Compound & Space group & Theory & net spin moment [μB per atom] \\
\hline
MgIn2Te2I2 & P3m1 & r²SCAN+rVV10 & 0.00 \\
CdBeCrF4 & P4/n & r²SCAN+U & 0.00 \\
Ca2ZnWO6 & I4/m & HSE06 & 0.00 \\
BaPa2O6 & P6_3/mcm & r²SCANh & 0.00 \\